GGA-PBE run on TiSiTaC3 (space group Imm2), neutral Ta-on-Ti antisite, 30-atom cell finished: average outward displacement of the defect's nearest neighbors = 0.014 Å, maximum change in position of a host atom = 0.021 Å
GGA-PBEsol run on macedonite (PbTiO3), neutral Pb on the Ti site, cell size N_atoms = 30 finished: average outward displacement of the defect's nearest neighbors = 0.154 Å, maximum change in position of a host atom = 0.238 Å
GGA-PBEsol run on HfZrN2 (space group P-6m2), neutral Zr vacancy, 36-atom cell finished: average outward displacement of the defect's nearest neighbors = 0.090 Å, maximum change in position of a host atom = 0.092 Å
GGA-PBE run on MgZn3O4 (space group Cm), neutral O monovacancy (site 4 of 8), cell size N_atoms = 32 finished: average outward displacement of the defect's nearest neighbors = -0.090 Å, maximum change in position of a host atom = 0.157 Å
PBE+D3(BJ) run on WMoSSe3 (space group P3m1), neutral Se vacancy (site 2 of 3), 24-atom cell finished: average outward displacement of the defect's nearest neighbors = -0.077 Å, maximum change in position of a host atom = 0.097 Å
r²SCAN run on Ru3Sb (space group Pm-3m), neutral Ru monovacancy, cell size N_atoms = 32 finished: average outward displacement of the defect's nearest neighbors = -0.005 Å, maximum change in position of a host atom = 0.022 Å
GGA-PBEsol run on WSiC2 (space group P63mc), neutral W monovacancy, cell size N_atoms = 32 finished: average outward displacement of the defect's nearest neighbors = 0.093 Å, maximum change in position of a host atom = 0.107 Å
PBE+D3(BJ) run on AgSbBr4 (space group P2/m), neutral Ag monovacancy, cell size N_atoms = 24 finished: average outward displacement of the defect's nearest neighbors = 0.004 Å, maximum change in position of a host atom = 0.177 Å